DFT results

Mo on Si's site paired with one Si vacancy in MoSi2 (I4/mmm) was studied in r²SCAN (remark: this method missed its lab check on diffusion in compounds; uses lower magnetic states in which it wasn't relaxed; may not be converged with the cell's size), where its activation energy for diffusion in the basal plane (formation + migration), stoichiometric crystal at 300 °C equals 6.97 eV.